DFT results

| compound | symmetry | case | theory | remark | result |
|---|---|---|---|---|---|
| MnFe₂Co₃Ni₄ | Pmm2 | - | r2SCAN | doubtful | E_form 0.0 eV atom⁻¹ |
| lead dioxide (PbO₂) | C2/m | (110)-oriented surface, 8.8 Å film | HSE06 | doubtful: it includes the strain energy of another functional's geometry | surface formation energy 1.0 J/m² |
| A15 V₃Ir | - | gold-on-iridium substitution, 1 in 8 | r2SCAN | - | DOS near EF (about ±0.4 eV) 0.814 states/eV per atom |
| Cs₂BaI₄ | C2/m | neutral barium-site vacancy, 28-atom cell | r2SCAN | - | average outward displacement of the defect's nearest neighbors 0.355 angstrom; largest displacement of a host atom 2.098 angstrom |
| AuCu₂AlS₄ | I4̄2m | cadmium-on-aluminum substitution, 1 in 4 | PBEsol | - | energy of substitution 2.0 eV |
| Sr₂Sn₂Bi | Cmmm | - | vdW-DF | doubtful: it includes the strain energy of another functional's geometry | E_form -0.6 eV atom⁻¹ |
| RhSi₂ | C2/m | nickel-on-rhodium substitution, 1 in 12 | PBEsol | doubtful | DOS near EF (about ±0.4 eV) 0.253 states/eV per atom |
| LaCeCoNiN | Imma | - | PBEsol | - | mean Ce–neighbor distance (2 nearest neighbors) 2.414 angstrom |
| TiTa₂Te₄ | C2/m | (110)-oriented surface, 10.4 Å film | optPBE-vdW | - | magnetic moment per atom 0.1 μB per atom |
| Ag₂PO₄ | Fddd | arsenic-on-phosphorus substitution, 1 in 6 | r2SCAN | - | DOS near EF (about ±0.4 eV) 0.377 states/eV per atom |
| Ru₂CoAl₃ | P3̄m1 | nickel-on-ruthenium substitution, 1 in 12 | LDA | doubtful: it includes the strain energy of another functional's geometry | energy of substitution -0.4 eV |
| V₅S₄ | I4/m | sodium-on-vanadium substitution (7-fold site), 1 in 15 | r2SCAN | doubtful: the average over energy may be far from the value at the Fermi level itself, and can even change the other way | DOS near EF (about ±0.4 eV) 0.577 states/eV per atom |
| Bi₃GaO₆ | P2₁/c | - | r2SCAN | doubtful | directionally averaged hole effective mass (harmonic mean) 3.086 mₑ |
| Si₄AsN₃O₂ | P1 | - | HSE06+BSE | - | lowest direct exciton binding energy 0.722 eV; energy of the first bright exciton 4.168 eV; reflectance at 589 nm 14.11 %; real part of the complex refractive index at 589 nm 2.204 |
| Hf4SnSe10 | C2/m | neutral Sn interstitial, 30-atom cell, from the pure elements | r2SCAN+rVV10 | - | energy of formation 0.4 eV |
| MnCo₄ | I4/m | (101)-oriented surface, 8.7 Å film | SevenNet-0 (machine-learned potential) | - | surface formation energy 2.0 J/m² |
| Cs2Te3 | Immm | neutral Cs vacancy, 35-atom cell | r2SCAN | - | average outward displacement of the defect's nearest neighbors 0.052 angstrom; largest displacement of a host atom 0.246 angstrom |
| MnFe3Co | Imm2 | - | HSE06 | doubtful: the result may owe much to the strain of another method's geometry | highest spin moment of any atom 3.522 Bohr magnetons |
| La₂Ni₂Zn | Immm | neutral zinc-site vacancy, 30-atom cell | HSE06 | - | DOS near EF (about ±0.4 eV) 0.589 states/eV per atom |
| BaSrCa₂Sb₂O | I4mm | - | HISS | - | calculated lowest direct band-gap energy E_dir 1.490 eV |
| Sc₂GeSe₄ | R3m | neutral scandium-site vacancy (site 2 of 2), 28-atom cell, from the pure elements | SevenNet-l3i5 (machine-learned potential) | doubtful: it includes the strain energy of another functional's geometry | energy of formation 4.0 eV |
| Na₃NbSe₄ | I4̄3m | (001)-oriented surface, 18.4 Å film | MS2 | - | IP 5.9 eV |
| NbNi | P4/nmm | - | LDA | - | DOS near EF (about ±0.4 eV) 0.740 states/eV per atom |
| Ac₂S₂Te | P3̄m1 | (112̄0)-oriented surface, 4.8 Å film | HSE06 | - | IP 5.2 eV |